TaC(110) slab (F-43m, #216), thickness t = 8.5 Å; PBEsol; surface energy σ: 2.47 J/m^2 [observed: TaC (phase not stated): mean surface energy = 1.29 J/m² (1373 K)]